- tetragonal Al2InSb6Sc3 (P4mm), V_{Al}× (site 1 of 2), supercell size: 48 atoms: PBE mean outward relaxation of the nearest neighbours around the defect 0.143 Å, greatest distance moved by any host atom 0.225 Å
- orthorhombic ordered Sc0.625Al0.375N (Cmm2), Sc_{Al}× (site 1 of 2), supercell size: 32 atoms: PBEsol mean outward relaxation of the nearest neighbours around the defect 0.068 Å, greatest distance moved by any host atom 0.077 Å
- tetragonal ordered HfGe0.5Si0.5O4 (I-4), Si_{Hf}× (site 2 of 2), supercell size: 24 atoms: PBE mean outward relaxation of the nearest neighbours around the defect -0.039 Å, greatest distance moved by any host atom 0.355 Å
- hexagonal BSi2Ti6 (P-62m), V_{Ti}× (11-fold site), supercell size: 27 atoms: PBE mean outward relaxation of the nearest neighbours around the defect -0.050 Å, greatest distance moved by any host atom 0.195 Å
- MgCd3Se2Te2 (Pm), neutral Mg vacancy, 32-atom cell: PBEsol mean outward relaxation of the nearest neighbours around the defect -0.343 Å, greatest distance moved by any host atom 0.489 Å
- cubic Ni16Si7V6 (Fm-3m), v_{Si}× (site 2 of 2), supercell size: 29 atoms: PBE mean outward relaxation of the nearest neighbours around the defect -0.089 Å, greatest distance moved by any host atom 0.102 Å
- triclinic ordered SnS1.75Se0.25 (P1), Se_{Sn}× (site 3 of 4), supercell size: 24 atoms: r2SCAN+D3(BJ) mean outward relaxation of the nearest neighbours around the defect -0.018 Å, greatest distance moved by any host atom 0.024 Å
- monoclinic InN6Sc2Y3 (Pm), V_{Sc}× (site 1 of 2), supercell size: 24 atoms: PBEsol mean outward relaxation of the nearest neighbours around the defect 0.170 Å, greatest distance moved by any host atom 0.191 Å
- ZrSi3O8 (P3), neutral O vacancy (site 3 of 4), 36-atom cell: PBEsol mean outward relaxation of the nearest neighbours around the defect -0.364 Å, greatest distance moved by any host atom 0.432 Å
- monoclinic ordered Sn0.5Ge0.25Si0.25O2 (P2/m), Si_{Ge}×, supercell size: 48 atoms: PBEsol mean outward relaxation of the nearest neighbours around the defect -0.081 Å, greatest distance moved by any host atom 0.090 Å
- Mg3Zn2O5 (R-3m), neutral Mg-on-Zn antisite, 40-atom cell: PBEsol mean outward relaxation of the nearest neighbours around the defect -0.018 Å, greatest distance moved by any host atom 0.024 Å
- half-Heusler IrMnSb, V_{Ir}×, supercell size: 24 atoms: PBEsol mean outward relaxation of the nearest neighbours around the defect -0.137 Å, greatest distance moved by any host atom 0.167 Å
- SnSi7C8 (Pm), neutral Si vacancy (site 7 of 7), 32-atom cell: PBEsol mean outward relaxation of the nearest neighbours around the defect 0.259 Å, greatest distance moved by any host atom 0.479 Å
- Mg2CdO3 (I4/mmm), neutral O vacancy (next to 4 Cd and 2 Mg), 30-atom cell: PBEsol mean outward relaxation of the nearest neighbours around the defect -0.094 Å, greatest distance moved by any host atom 0.211 Å
- trigonal Al3As2P (P3m1), V_{P}×, supercell size: 24 atoms: PBE mean outward relaxation of the nearest neighbours around the defect -0.148 Å, greatest distance moved by any host atom 0.495 Å
- monoclinic IrNi3Si4 (Pm), Ir_{Ni}× (site 2 of 3), supercell size: 32 atoms: PBEsol mean outward relaxation of the nearest neighbours around the defect 0.039 Å, greatest distance moved by any host atom 0.065 Å
- monoclinic Pt3S4Se4Sn (P2/m), Pt_{Se}× (next to 1 Pt and 2 Sn), supercell size: 24 atoms: rVV10 mean outward relaxation of the nearest neighbours around the defect -0.123 Å, greatest distance moved by any host atom 0.188 Å
- rock-salt SnTe (Fm-3m), neutral Te vacancy, 32-atom cell: PBEsol mean outward relaxation of the nearest neighbours around the defect -0.167 Å, greatest distance moved by any host atom 0.554 Å
- tetragonal InN4Sc2Y (I-4m2), V_{Y}×, supercell size: 32 atoms: PBE mean outward relaxation of the nearest neighbours around the defect 0.079 Å, greatest distance moved by any host atom 0.124 Å
- orthorhombic CN2NbTi2 (Amm2), V_{Ti}× (site 1 of 4), supercell size: 24 atoms: r2SCAN mean outward relaxation of the nearest neighbours around the defect 0.071 Å, greatest distance moved by any host atom 0.133 Å
- MnP-type palladium monogermanide, V_{Ge}×, supercell size: 32 atoms: r2SCAN mean outward relaxation of the nearest neighbours around the defect -0.004 Å, greatest distance moved by any host atom 0.106 Å
- monoclinic ordered In0.6Al0.4As0.6Sb0.4 (Cm), V_{Al}× (next to 3 As and 1 Sb), supercell size: 30 atoms: PBE mean outward relaxation of the nearest neighbours around the defect -0.017 Å, greatest distance moved by any host atom 0.398 Å
- rhombohedral HfMnO3 (R3c), Hf_{Mn}×, supercell size: 40 atoms: LDA mean outward relaxation of the nearest neighbours around the defect -0.055 Å, greatest distance moved by any host atom 0.095 Å
- rhombohedral CeO2S2Zr (R3m), V_{S}× (next to 3 Ce), supercell size: 24 atoms: PBE+D3(BJ) mean outward relaxation of the nearest neighbours around the defect 0.042 Å, greatest distance moved by any host atom 0.047 Å